First-principles data

Calculations on H2S adsorbed on bare tetragonal SrTiO3(001), TiO2-ended (coverage 0.83 per nm², intact) with ωB97M-V//r²SCAN+rVV10 (remark: not checked against measurements; the real surface's reconstruction is left out) yield an adsorption energy (negative if bound) of -0.68 eV.

With r²SCAN+rVV10, we obtain for SnH$_4$ on hydroxylated α-Al$_2$O$_3$(0001) with 15.3 bridging OH per nm² (coverage 0.73 per nm², intact) (remark: not checked against measurements) an adsorption energy (negative if bound) of -0.39 eV.

Calculations on AlMe2(OiPr) adsorbed on bare NiAl(110) (coverage 1.08 per nm², intact) with vdW-DF2 (remark: the same calculation in r2SCAN+rVV10 missed its lab check; counts from the monomer, though the vapour can be largely dimers) yield an adsorption energy (negative if bound) of -1.36 eV.

With ωB97M-V//r²SCAN+rVV10, we obtain for CH3 adsorbed on hydroxylated monoclinic HfO2(-111), with 2.3 terminal OH and 2.3 bridging OH per nm² (coverage 0.76 per nm², intact) (remark: not checked against measurements) an adsorption energy (negative if bound) of -0.51 eV.

Calculations on Rh(111) with adsorbed CH$_3$CH$_2$CH$_3$ with rev-vdW-DF2 (remark: this method missed its lab check) yield an adsorption energy (negative if bound) of -0.43 eV and a formation energy (against CH4(g) and H2(g)) of 0.91 eV.

With r²SCAN+rVV10, we obtain for Mo(C$_6$H$_6$)$_2$/Cu(111), clean surface (coverage 1.14 per nm², intact) (remark: this method missed its lab check) an adsorption energy (negative if bound) of -1.05 eV.

With optB88-vdW//rev-vdW-DF2, we obtain for Al(EtCp) adsorbed on Al-terminated RuAl(100) (remark: the same calculation in rev-vdW-DF2 missed its lab check) an adsorption energy (negative if bound) of -1.03 eV and a formation energy (against Al(s), CH4(g) and H2(g)) of 6.69 eV.

Calculations on Hacac adsorbed on Al/Co-terminated CoAl(110) (Hacac: acetylacetone (enol)) with rev-vdW-DF2 (remark: this method missed its lab check) yield an adsorption energy (negative if bound) of -1.55 eV and a formation energy (against CH4(g), H2O(g) and H2(g)) of 3.75 eV.

Calculations on H$_2$O on amorphous InGaZnO$_4$ with 6.9 OH/nm² (coverage 0.86 per nm², intact) with RPA@PBEsol//r²SCAN+rVV10 (remark: not checked against measurements; one small patch, and a learned potential made the glass; the surface is metastable, as it has a lower form) yield an adsorption energy (negative if bound) of -0.82 eV.

With rev-vdW-DF2//r²SCAN+rVV10, we obtain for CH$_3$ on 2×1-reconstructed Si$_{0.5}$Ge$_{0.5}$(100) with both atoms of each dimer capped by one H (coverage 0.82 per nm², intact) (remark: not checked against measurements; one random arrangement of the alloy; at best metastable, as a reacted form is lower in r2SCAN+rVV10; a bond of the surface opens) an adsorption energy (negative if bound) of -1.36 eV.

With ωB97M-V//r²SCAN+rVV10, we obtain for F on freestanding ML-MoS$_2$ (coverage 0.72 per nm²) (remark: not checked against measurements) an adsorption energy (negative if bound) of -1.00 eV and an adsorption energy (against half a free F2 molecule) of -0.18 eV.

Calculations on MoF6 adsorbed on bare β-Ga2O3(010) (coverage 0.73 per nm², intact) with ωB97M-V//r²SCAN+rVV10 (remark: not checked against measurements; partly dissociated, with a bond stretched by over 18%; the surface is metastable, as it has a lower form; at best metastable, as a reacted form is lower in r2SCAN+rVV10; a bond of the surface opens) yield an adsorption energy (negative if bound) of -3.14 eV.